Computed values

formula; system; theory; remark; solute-induced increase in specific grain boundary resistance [fΩ m²]; resistance-area product [fΩ m²]; mean electron reflection probability [%]; Landauer conductance divided by cross-sectional area [×10¹⁵ S/m²]
H at the Σ3(112)[1-10] symmetric tilt GB in fcc Ir; at interstitial sites, 1.38 atoms nm⁻² of solute; PBEsol + SOC + Landauer transport; "the same calculation in r2SCAN missed its lab check on pure metals' clean boundaries; may not be converged"; -0.010; 0.591; 52.9; 0.8949
Ru at the Σ9 (221)[1-10] symmetric tilt boundary in face-centred cubic Rh; Rh-site substitution, solute areal density 4.62 nm⁻²; LAK + Landauer transport; "the same calculation in r2SCAN missed its lab check on pure metals' clean boundaries; may not be converged"; 0.076; 0.472; 51.8; 1.098